According to r2SCAN, the (120) facet of orthorhombic Li2BaSrP2 [Pnnm] has a surface energy of 0.7 J/m2.
According to r2SCAN, the (21-30) facet of hexagonal Ru3Ge [P6_3/mmc] has a surface energy of 1.8 J/m2.